Simulation summary

rev-vdW-DF2 gives Ni(cyclo[CCHCHCHCH])(CH2CHCH2) adsorbed on Al-terminated Ni2Al3(10-11) (remark: an adsorbate's ring lies on the surface, and has nearly left its metal) a nearest-neighbour Ni_ads–Al_surf distance of 2.31 Å, a nearest-neighbour C_ads–Al_surf distance of 2.07 Å, a longest Ni–C bond in the adsorbed species of 2.15 Å and a largest C-C bond length inside the adsorbate of 1.44 Å. rev-vdW-DF2 gives Ni(tmeda)Cl2 adsorbed on Al-terminated NiAl(100) (tmeda: tetramethylethylenediamine) (remark: some starts fell apart, so it may be short-lived) a nearest-neighbour Ni_ads–Al_surf distance of 2.36 Å, a nearest-neighbour N_ads–Al_surf distance of 2.25 Å, a nearest-neighbour Cl_ads–Al_surf distance of 2.25 Å, a nickel–nitrogen bond length in the adsorbate of 2.16 Å, a longest C–N bond in the adsorbed species of 1.50 Å and a C–C bond distance in the adsorbate of 1.52 Å.